Calculated properties

Within r²SCAN, Ca2BN2Cl in Pnma is found to have a square root of the per-axis mean-square displacement (MSD) of Ca at 298 K of 0.095 Å, a square root of the per-axis mean-square displacement (MSD) of B at 298 K of 0.091 Å, a square root of the per-axis mean-square displacement (MSD) of N at 298 K of 0.099 Å and a square root of the per-axis mean-square displacement (MSD) of Cl at 298 K of 0.107 Å. Within r²SCAN+SOC, p-type conduction in lead tetraborate (PbB4O7) in Pmn21 is found to have a thermoelectric power (TEP) at 600 K with doping of 1e+18 per cubic centimetre of 682 uV/K, a thermoelectric power (TEP) at 600 K with doping of 1e+19 per cubic centimetre of 484 uV/K, a thermoelectric power (TEP) at 600 K with doping of 1e+20 per cubic centimetre of 290 uV/K and a thermoelectric power (TEP) at 600 K with doping of 1e+21 per cubic centimetre of 130 uV/K.